First-principles data

Formula	System	Method	Remark	Computed ⟨E<sub>IB</sub>⟩ − E<sub>V</sub> of the lowest minority-spin gap impurity band [eV]	Computed E<sub>IB</sub>,bottom − E<sub>V</sub> for the lowest minority-spin impurity band in the gap [eV]	Computed upper band edge of the lowest minority-channel dopant band within the bandgap, referenced to the VBM [eV]	Filling of the lowest minority-spin impurity-derived band between the VBM and CBM [%]	Magnesium share of the lowest minority-spin impurity-derived band in the band gap [%]	Fraction of the lowest minority-spin in-gap impurity band localized on the neighbors of Mg [%]
3C-SiC (F-43m) at a substitutional Mg doping level of 7.6×10²⁰/cm³ (1.56% of Si sites)	periodic dopants in the neutral charge state, lattice vectors of the r2SCAN-relaxed undoped host, spin-orbit effects omitted	LAK on r²SCAN geometries	not checked against measurements; the valence band edge is ill-defined	0.18	-0.01	0.62	93	6	49